MnVO3 (space group P1) by HSE06 => calculated VBM–CBM gap 2.04 eV
Co2BS4 (space group Fd-3m) by PBE => formation energy -0.27 eV per atom
lithium metaborate (LiBO2) (space group No. 29) by HSE06 => formation energy -2.49 eV per atom; vs measured: LiBO2 (monoclinic, P21/c): formation enthalpy -1019.2 kJ/mol (298 K)
MoLi3NaO5 (space group No. 2) by r2SCAN => ρ_calc 3.75 g/cm3, cohesive energy of the solid 4.77 eV per atom
CoTiSi (space group No. 62), double counting: fixed, kelvin: 600 by PBEsol+DMFT at 600 K with a fixed double counting => proportion of states on the magnetic ions at the poorer edge of the DMFT band gap, defined as 0 if the gap is absent or set by a broad band 0.0 %
Ni5Si2B (space group No. 140) by r2SCAN => formation energy -0.44 eV per atom
NbLi7O6 (space group No. 146) by r2SCAN => formation energy -2.32 eV per atom
Zr2ZnB2 (space group P-6m2) by PBE => formation energy -0.63 eV per atom